Calculated properties

Within transition-state theory on HSE06-D3(BJ)//r²SCAN+rVV10, the reaction Ge (second layer) + Si (top layer) → Ge (top layer) + Si (second layer) (direct exchange between the top two layers; the two bonded atoms swap places directly, with no adatom or vacancy to help) on hydrogen-terminated Si(001)-2×1 surface, in-plane strain −1.5% (positive = tensile) (2.29 nm² surface cell) (remark: not checked against measurements; a spin crossing wasn't calculated; a structure isn't fully relaxed) is found to have a log₁₀ of the first-order rate constant for barrier crossing at 400 °C, in s⁻¹ of -12.5, a log₁₀ of the first-order rate constant for barrier crossing at 600 °C, in s⁻¹ of -6.4, a log₁₀ of the first-order rate constant for barrier crossing at 800 °C, in s⁻¹ of -2.5 and a log₁₀ of the first-order rate constant for barrier crossing at 1000 °C, in s⁻¹ of 0.1.
The reaction O-Co(C5H5)* + H2O → O-Co(OH)* + CpH (co-reactant's ligand exchange; following O-H* + CoCp2 → O-Co(C5H5)* + CpH; the grafted Co is bonded to one O and one OH of the surface) on α-cristobalite SiO2(101) with 4.9 Q3 silanols (single Si-OH) per nm² (1.63 nm² surface cell) was studied in transition-state theory on HSE06-D3(BJ)//r²SCAN+rVV10 (remark: r2SCAN+rVV10 missed its lab check on barriers; a spin crossing wasn't calculated; its electronic state is in doubt; the products lie above the transition state; the reference surface isn't in its lowest form; the reference surface relaxed to a lower form), where its log10 of the rate coefficient in s⁻¹ for crossing the barrier out of the adsorbed state at 100 °C equals 3.8, its log10 of the rate coefficient in s⁻¹ for crossing the barrier out of the adsorbed state at 200 °C equals 5.8, its log10 of the rate coefficient in s⁻¹ for crossing the barrier out of the adsorbed state at 300 °C equals 7.1 and its log10 of the rate coefficient in s⁻¹ for crossing the barrier out of the adsorbed state at 400 °C equals 8.0.